Task: estimate the r²SCAN on r²SCAN+rVV10 geometries result for N_O at the 180° domain wall on (010) in polar orthorhombic ZrO₂ (space group Pca2_1) (3-coordinate O site, defect at (0.25, 0.75, 0.25) of the nonpolar prototype cell, charge state -1, one per 54 Å² of a wall that preserves the tetragonal pattern and polar-layer registry and moves with each O staying in its cation tetrahedron) (remark: not checked against measurements; the wall slides freely from some places; uncorrected for its images' field, which can attract the wall).
Answer: overall energy barrier for the domain wall to pass the defect, easier direction 0.411 eV and overall activation energy for the domain wall to cross the defect, harder direction 0.421 eV

Q: What does r²SCAN+rVV10 give for the ligand transfer F* + SiCl4 → Cl* + SiFCl3, which hands Cl to a top Ga atom (originally bonded to 5 F; already with 2 Cl in place of as many F) on GaF₃(011̄2) surface at its five-coordinated site (surface area of 2.01 nm² per cell) (remark: other bonds change too)?
A: The zero-point correction to the activation barrier (from an intermediate) is 0.00 eV and the ZPE correction to the transition-state energy (vs. separated reactants) is 0.01 eV.